[HSE06 ΔSCF on r2SCAN geometries] cubic GaAs, point defect Ag(i), charge +1, atom: Ag with 4 Ga at 2.62 Å and 6 As at 2.88 Å, part of the defect (remark: such values missed their lab check, which had only other elements; one k-point can split like atoms by about 0.3 eV): core-level Ag 3d binding-energy shift (relative to Ag on Ga's site at charge -2) = 2.29 eV